{"formula": "alpha-quartz SiO₂", "case": "Pd dopant on a Si site, net spin 0 μB at charge -2 and 1 μB at charge -3", "xc": "DD-r2SCAN", "remark": "a lower electronic state was found; an unsure charge correction; a lower state was found; such values missed their lab check", "vertical excitation energy from the defect level to the CBM, initial charge state -3 [eV]": 3.07, "vertical emission energy for radiative hole capture at charge state -3 [eV]": 7.51}
{"formula": "gaseous SOBr", "case": "name: bromooxosulfur", "xc": "r2SCAN-D4//ωB97X-D3(BJ)", "remark": "not checked against measurements", "vertical ionization potential [eV]": 9.51, "adiabatic ionization energy [eV]": 9.43, "EA_v [eV]": 1.40}
{"formula": "SrRu₂Ge₂", "sg": "#139", "case": "r2SCAN structure", "xc": "HSE06 + Boltzmann transport with a constant mean free path", "remark": "the same calculation in r2SCAN missed its lab check; the mean Hall coefficient's sign depends on the scattering that is assumed", "ordinary Hall coefficient R_0 at 295 K in a weak field parallel to a (negative for electron-like carriers) [×10⁻¹⁰ m³/C]": -13.2, "ordinary part of the weak-field Hall coefficient at 295 K for H//c (R_H < 0 if electron-like) [×10⁻¹⁰ m³/C]": 19.5, "orientationally averaged weak-field ordinary Hall coefficient at 295 K [×10⁻¹⁰ m³/C]": -2.31}
{"formula": "amorphous InGaZnO₄", "case": "Zn atom (bonded to 4 O; to 5 O without the defect; 2.20 Å from the defect) at an O vacancy (charge 0; the missing O was bonded to 1 Ga and 2 Zn; nearest metals Ga at 1.5 Å, Zn at 1.5 Å, Zn at 2.2 Å, Ga at 3.2 Å and Ga at 3.6 Å)", "xc": "HSE06 on r2SCAN geometries", "remark": "such values missed their lab check; a learned potential made the glass", "⁶⁷Zn quadrupolar coupling constant C_Q [MHz]": 13.2}
{"formula": "bare Rh(111)", "case": "surface Rh atom (bonded to 9 Rh, and to Cl of the adsorbate; level with the adsorbate-free surface's top heavy atom; one of 2 alike) beside reacted AlCl3 (split into AlCl2 (on Rh) and Cl (on Rh)), coverage 1.01 per nm²", "xc": "r2SCAN+rVV10", "remark": "other products may be lower", "Rh-Rh bond length (min) [angstrom]": 2.62, "maximum Rh–Rh bond length [angstrom]": 2.76, "rhodium–chlorine bond distance to the adsorbate [angstrom]": 2.42}
{"formula": "clean anatase TiO₂(101)", "case": "etch step *Ti + *OH + HF(g) → *Ti-F + H2O(g) (HF turning OH into H2O; once the site has reacted with 1 HF), 1.16 nm² cell", "xc": "ωB97M-V//r2SCAN+rVV10", "remark": "not checked against measurements; the barrier may be largely the molecule's release from another site", "activation energy E_a, referenced to the adsorbed state [eV]": 0.42, "transition-state energy relative to the separated reactants [eV]": -0.32, "barrier for the reverse step, starting from the adsorbed products [eV]": 0.59}
{"formula": "monoclinic ZrO2", "sg": "P21/c", "case": "vacancy of O next to a vacancy of Zr, charge -1, spin 1/2, on the O site with 3 Zr at a mean 2.09 Å, about C1 symmetry, nucleus: Zr with 7 O at 2.02 to 2.29 Å, 2.15 Å from the atom with the most spin", "xc": "DD-PBE0 on HSE06 geometries", "remark": "this charge is never the stable one; the isotropic part lacks core polarization", "⁹¹Zr anisotropic hyperfine coupling constant b (A∥ = a + 2b) [MHz]": 0.78}
{"formula": "gas-phase dissociative electron attachment e⁻ + MoO2EtCl → MoO2Et + Cl⁻", "xc": "B2GP-PLYP-D3(BJ)//ωB97X-D3(BJ)", "remark": "not checked against measurements", "thermochemical threshold E_th(0 K) [eV]": 0.95}